DFT results

Q: What does HSE06 with spin-orbit coupling where it matters give for Mg2HgTe3 (space group P3m1) (carriers: both)?
A: The mean electron effective mass is 0.12 m_e.

Q: What does r2SCAN, without spin-orbit coupling, over all directions give for antifluorite Li2O?
A: The mean electron effective mass is 0.52 m_e.

Q: What does r2SCAN, without spin-orbit coupling, over all directions give for Ca2InGa2GeSi2O12F (space group P21/m)?
A: The mean electron effective mass is 0.44 m_e.

Q: What does HSE06 with spin-orbit coupling where it matters, over all directions give for BaCd2As2 (space group I4/mmm) (carriers: both)?
A: The mean electron effective mass is 0.30 m_e.

Q: What does DFT-r2SCAN give for Sn2OF2 (space group C2/m)?
A: The mean electron effective mass is 1.08 m_e.